First-principles data

| Formula | Case | Theory | Remark | ¹⁷O NMR quadrupolar coupling parameter C_Q [MHz] |
|---|---|---|---|---|
| amorphous InGaZnO4 | O atom (bonded to 2 Ga and 1 Zn; 3.91 Å from the defect) at an O vacancy holding two H (charge +2; as one H on metal and a hydroxyl; the missing O was bonded to 2 In and 1 Ga; nearest metals Ga at 1.8 Å, In at 2.1 Å, In at 3.0 Å, Ga at 3.7 Å and Ga at 3.7 Å) | LAK on r²SCAN geometries | such values missed their lab check; a learned potential made the glass | 5.09 |